Calculations on a free-standing (001) slab of monoclinic (P21/c) HfO2 with 4 cation layers (no adsorbates) with one-shot HSE06 on r2SCAN+rVV10 orbitals and geometries (remark: not checked against measurements; the k-mesh can miss a band edge) yield a VBM depth below the mean vacuum level of the two faces of 8.18 eV, an electron affinity averaged over both surfaces of 2.77 eV and a calculated band-gap energy (counting any surface states) of 5.40 eV.
With one-shot HSE06 on r2SCAN+rVV10 orbitals and geometries, we obtain for a free-standing (011) film of 3 cation layers cut from non-polar orthorhombic (Pbcn) ZrO2 (indexed on a 5.0 × 5.6 × 5.2 Å cell, bare) (remark: not checked against measurements; the Pbcn crystal isn't quite a minimum; the film left that phase as it relaxed, and what it became depends on the search; the k-mesh can miss a band edge) a VBM depth below the mean vacuum level of the two faces of 8.38 eV, an electron affinity averaged over both surfaces of 3.00 eV and a calculated band-gap energy (counting any surface states) of 5.38 eV.
With r2SCAN+rVV10, we obtain for a Pca2_1 Hf0.5Zr0.5O2 (111) slab in vacuum (5 cation layers) (polar axis c, Hf and Zr in alternate planes, with 1 × (O replaced by N on the positive face and O replaced by F on the negative face) per 45 Å² cell) (remark: the same calculation in HSE06 missed its lab check; the k-mesh can miss a band edge) an IP (bulk VBM, P⁺ surface) of 6.90 eV and a bulk-referenced ionization potential of the negatively polarized surface of 7.16 eV.